r2SCAN meta-GGA predicts that the (311) surface plane of C1b MnPtSn has a surface formation energy of 1.29 J/m2.

r2SCAN meta-GGA gives the (120) surface plane of orthorhombic HgTl5Te2 [Pbam] a surface formation energy of 0.22 J/m2.

r2SCAN+rVV10 predicts that the (112) surface plane of tetragonal Cu4TiTe4 [I-42m] has a surface formation energy of 0.59 J/m2.

r2SCAN meta-GGA gives the (001) surface plane of tetragonal SrNdGaO4 [I4mm] (remark: may be polar) a surface formation energy of 1.19 J/m2.